Calculated properties

formula & case & theory & remark & thermochemical threshold energy at 0 K [eV] \\
\hline
the gas-phase dissociative electron attachment e⁻ + SiMe3(dmae) → SiMe3⁻ + dmae & dmae: 2-dimethylaminoethoxo & B2GP-PLYP-D3(BJ)//ωB97X-D3(BJ) & not checked against measurements & 4.32 \\
gas-phase ion-pair formation e⁻ + MoCp2H2 → MoCpH2⁺ (rearranged) + Cp⁻ + e⁻ & - & B2GP-PLYP-D3(BJ)//ωB97X-D3(BJ) & not checked against measurements & 10.20 \\
Br-atom loss on electron ionization of gaseous CF$_2$BrI (products: CF$_2$I⁺ + Br + 2 e⁻) & - & B2GP-PLYP-D3(BJ)//ωB97X-D3(BJ) & this method's mean absolute error is over its lab check's limit & 10.69 \\
gas-phase ion-pair formation e⁻ + GeH3(tBu) → GeH3⁻ + tBu⁺ + e⁻ & - & r²SCAN-D4//ωB97X-D3(BJ) & not checked against measurements & 7.83 \\
gas-phase dissociative ionization e⁻ + GeCl2(NEtMe) → GeCl(NEtMe) + Cl⁺ + 2 e⁻ & - & B2GP-PLYP-D3(BJ)//ωB97X-D3(BJ) & not checked against measurements & 14.83 \\
gas-phase dissociative ionization e⁻ + SnMe2(OH)2 → SnMe(OH)2 + CH3⁺ + 2 e⁻ & - & B2GP-PLYP-D3(BJ)//ωB97X-D3(BJ) & not checked against measurements & 12.61 \\
gas-phase dissociative ionization e⁻ + AlH3(NCMe) → AlH3⁺ + MeCN + 2 e⁻ & NCMe: acetonitrile & PBE0-D3(BJ)//ωB97X-D3(BJ) & not checked against measurements & 11.15 \\
gas-phase dissociative ionization e⁻ + PhNO2 → C6H4NO2⁺ (SMILES O=[N+]([O-])c1[c]cccc1) (rearranged) + H + 2 e⁻ & parent molecule: nitrobenzene & PBE0-D3(BJ)//ωB97X-D3(BJ) & - & 12.31 \\